Calculated properties

Formula  Case  Functional  Remark  Result
hexagonal boron nitride  complex formed by an aluminum-on-boron substitution and a boron-on-nitrogen antisite (Al$_{\mathrm{B}}$–B$_{\mathrm{N}}$), at the measured lattice, charge +1, spin 1/2, about Cs symmetry, nucleus: N with 3 B at 1.40 to 1.46 Å, 2.71 Å from the atom with the most spin, mean of 2 alike  r2SCAN on HSE06 geometries  in a test radical the isotropic part was over 25% off the all-electron value  isotropic ¹⁴N hyperfine coupling a 2.53 MHz; axial ¹⁴N hyperfine coupling b (A∥ = a + 2b) 2.29 MHz
Re_1 on Rh(100)  -  transition-state theory on RPBE with r2SCAN+rVV10's prefactor  the same calculation in r2SCAN+rVV10 missed its lab check on barriers; the adatom is metastable, as it's lower once it enters or rearranges the surface; the prefactor is assumed, and may be tenfold off  rate per path of exchange with a surface atom (25 °C) 36000 s⁻¹; rate per path of exchange with a surface atom (100 °C) 1.4e+06 s⁻¹; rate per path of exchange with a surface atom (250 °C) 9.1e+07 s⁻¹; rate per path of exchange with a surface atom (400 °C) 9.3e+08 s⁻¹
gas-phase protolysis Rh(EtCp)(chd) + HCl → Rh(chd)Cl + EtCpH  EtCpH: 1-ethylcyclopentadiene, chd: 1,3-cyclohexadiene  ωB97X-D3(BJ)  -  Rh-Cl distance (new bond in the first product) 2.25 Å; Rh-Cl Mayer bond order (new bond in the first product) 0.84; Hirshfeld charge on the Rh in the first product 0.31 e; H-C distance (new bond in the second product) 1.11 Å; H-C Mayer bond order (new bond in the second product) 0.92
gaseous Te(tBu)  name: (tert-butyl)tellurium  G0W0@ωB97X-D3(BJ)//ωB97X-D3(BJ)  not checked against measurements  binding energy of occupied level 13 (counted from the highest, with levels of like energy grouped) 19.7 eV; binding energy of occupied level 14 (counted from the highest, with levels of like energy grouped) 22.6 eV; binding energy of occupied level 15 (counted from the highest, with levels of like energy grouped) 25.6 eV